{"formula": "WTaS3Se", "case": "sheet", "xc": "rev-vdW-DF2", "remark": "doubtful", "work function [eV]": 5.94}
{"formula": "ZrSnSe4", "case": "isolated sheet", "xc": "DFT (PBE)", "work function [eV]": 5.78}
{"formula": "TaS2", "case": "isolated sheet, +1.2% biaxial strain in its plane", "xc": "DFT (PBEsol)", "work function [eV]": 5.98}
{"formula": "VS2", "case": "isolated sheet, +1.5% uniaxial strain along a shortest lattice vector, other dimensions held", "xc": "DFT-LDA", "work function [eV]": 6.26}
{"formula": "C", "case": "isolated sheet, +4% uniaxial strain in its plane, at right angles to a shortest lattice vector, other dimensions held", "xc": "AM05", "remark": "doubtful", "work function [eV]": 4.39}
{"formula": "FeS", "case": "isolated sheet", "xc": "HSE06 hybrid DFT", "remark": "doubtful: this k-mesh is coarse for a metal", "work function [eV]": 4.89}
{"formula": "TaSe2", "case": "sheet", "xc": "r2SCAN meta-GGA", "work function [eV]": 4.74}
{"formula": "TaAsCl", "case": "isolated sheet, +0.8% uniaxial strain along a shortest lattice vector", "xc": "DFT (PBEsol)", "remark": "doubtful: the cells may differ in a second way, such as a distortion that only some of them made, so their differences needn't come from the stated change", "work function [eV]": 5.02}
{"formula": "ordered TiTe1.5S0.5", "case": "isolated sheet, -1.5% biaxial strain in its plane", "xc": "r2SCAN meta-GGA", "remark": "doubtful", "work function [eV]": 4.99}
{"formula": "ordered W0.5Mo0.5Te2", "case": "isolated sheet, +1% biaxial strain in its plane", "xc": "DFT (PBEsol)", "work function [eV]": 4.53}
{"formula": "NbSeTe", "case": "isolated sheet, on the lattice of MoSeTe", "xc": "DFT (PBE)", "remark": "doubtful", "work function [eV]": 5.17}
{"formula": "MoReS3Se", "case": "isolated sheet", "xc": "rVV10", "remark": "doubtful", "work function [eV]": 4.38}
{"formula": "NbO2", "case": "isolated sheet", "xc": "DFT (PBEsol)", "work function [eV]": 7.08}
{"formula": "NbW2S3Se3", "case": "isolated sheet", "xc": "PBE+SOC", "work function [eV]": 5.45}
{"formula": "SnS2", "case": "isolated sheet, on the lattice of WS2", "xc": "HSE06 hybrid DFT", "remark": "doubtful: this k-mesh is coarse for a metal", "work function [eV]": 5.26}
{"formula": "Mo2ReS3Se3", "case": "isolated sheet, -0.75% biaxial strain in its plane", "xc": "LDA+SOC", "remark": "doubtful", "work function [eV]": 4.35}